| Formula | Case | Method | Remark | Principal ⁹³Nb hyperfine value (smallest in size) [MHz] | Principal ⁹³Nb hyperfine value (middle in size) [MHz] | Principal ⁹³Nb hyperfine value (largest in size) [MHz] | Core-polarization part of the isotropic ⁹³Nb hyperfine coupling [MHz] |
|---|---|---|---|---|---|---|---|
| m-ZrO2 | Nb-on-Zr substitution complexed with an O vacancy defect, charge -1, spin 1, on the O site with 4 Zr at a mean 2.21 Å, about C1 symmetry, nucleus: Nb with 6 O at 2.12 to 2.27 Å, part of the defect and with the most spin | HSE06 | transition-metal guests' couplings missed their lab check; much of the isotropic part may be the PAW potential's error; the PAW potential put a test molecule's isotropic part far off; the orbital term is left out, and may be large | -131 | -184 | -223 | -39.3 |